With r2SCAN meta-GGA, we obtain for MgGaF$_5$(150) (space group C222$_1$) a surface energy σ of 0.78 J/m2.